Simulation summary

According to DFT (LDA), WSSe (P3m1) (ordered, space group P3m1, 20% unlike pairs) (remark: doubtful: it includes the strain energy of another functional's geometry) has an E − E(P3m1 order, 13% unlike pairs) of -2.062 meV per atom.